[RPBE on r²SCAN geometries] trimolybdenum silicide (space group Pm-3n, #223), point defect Fe_Mo (remark: not checked against measurements): solution energy (against bulk Fe and bulk Mo) = 0.84 eV
[GGA-PBEsol] polar orthorhombic (Pca21) Hf0.5Zr0.5O2 with Mg on 6.25% of the cation sites and compensating vacancies on 3.12% of the O sites, (111) film at +2% biaxial strain, one quasi-random Hf15Zr15Mg2O62 cell, lowest unconstrained path found for polarization reversal in 32 formula units (remark: not checked against measurements): switching barrier = 13.1 meV per formula unit
[transition-state theory with Eckart tunneling on PBE0-D3(BJ)//ωB97X-D3(BJ)] vapour-phase ligand metathesis Si(CH3)3(N(CH3)2) + GeH4 → SiH(CH3)3 + GeH3N(CH3)2 (remark: not checked against measurements): log10 of the rate constant in cm³ molecule⁻¹ s⁻¹ (100 °C, high-pressure limit) = -37.6, log10 of the rate constant in cm³ molecule⁻¹ s⁻¹ (200 °C, high-pressure limit) = -32.7, log10 of the rate constant in cm³ molecule⁻¹ s⁻¹ (300 °C, high-pressure limit) = -29.6, log10 of the rate constant in cm³ molecule⁻¹ s⁻¹ (400 °C, high-pressure limit) = -27.3
[RPBE//r²SCAN+rVV10] otherwise clean AlAs(110), reaction CH3* + H* → CH4(g) (recombinative desorption) at two top atoms that face each other across a trough (Al-CH3 and As-H), 1.36 nm² cell (remark: r2SCAN+rVV10 missed its lab check on barriers): activation barrier = 1.12 eV, reverse barrier (from the adsorbed products) = 1.83 eV